| compound | space group | system | functional | DOS within ~0.4 eV of EF [states/eV per atom] |
|---|---|---|---|---|
| tetragonal ordered Hf0.25Zr0.25Ti0.5N | I-4m2, No. 119 | Bi on the Ti site (site 2 of 2), 1 of 8 replaced | WC | 0.392 |